DFT results

terbium palladium germanide Tb3Pd4Ge4 (Immm) by DFT-PBE (remark: 4f levels left out) → theoretical energy gap 0.00 eV
Mg4Ti4B6O5 (P-3m1) by DFT-PBE → theoretical energy gap 0.00 eV
rock-salt CdS (Fm-3m) by DFT-HSE06 → theoretical energy gap 1.23 eV [experiment: CdS (phase not stated): band gap 2.3 eV (Pt-loaded photocatalyst)]
paraelectric hexagonal YGaO3 by DFT-HSE06 → theoretical energy gap 4.38 eV
sodium lanthanum magnesium arsenide NaLaMg7As6 (R3) by DFT-HSE06 → theoretical energy gap 1.83 eV
Ba2EuBiO6 (R-3) by r²SCAN+rVV10 → theoretical energy gap 0.35 eV
potassium arsenide K3As11 (C2) by DFT-HSE06 → theoretical energy gap 2.13 eV
sodium lanthanum phosphide Na3LaP2 (P-3m1) by DFT-HSE06 → theoretical energy gap 1.62 eV